Computed values

r²SCAN predicts that amorphous Sn63Zn37 oxide (remark: a learned potential made the glass) has a zero-frequency dielectric constant of 14.5.